crystal  symmetry  case  theory  result
hexagonal CTiZr$_{2}$  P6$_{3}$/mmc  +0.8% isotropic strain within the (0001) plane  DFT-PBEsol  electronic density of states near the Fermi level (within about 0.2 eV) 0.629 states/eV per atom; energy relative to the unstrained structure 1.899 meV/atom; avg. in-plane stress (+ = tension) 2.375 GPa
layered perovskite Sr2RuO4  I4/mmm  -  revPBE  electronic density of states near the Fermi level (within about 0.2 eV) 0.495 states/eV per atom; degree of spin polarisation around E$_{F}$ 10.58 %; largest atomic spin magnetic moment 0.243 μB
MoRe  P3m1  at 16 GPa  DFT-PBE  electronic density of states near the Fermi level (within about 0.2 eV) 1.093 states/eV per atom; average Fermi velocity 3.842 10⁵ m/s
antiperovskite InNSc$_{3}$  -  -  DFT-PBE  electronic density of states near the Fermi level (within about 0.2 eV) 0.492 states/eV per atom; Voigt–Reuss–Hill shear modulus 81.86 GPa; Hill Young's modulus E$_{H}$ 195.3 GPa; elastic tensor component C$_{11}$ 212.1 GPa; elastic tensor component C$_{12}$ 53.06 GPa; elastic tensor component C$_{44}$ 83.47 GPa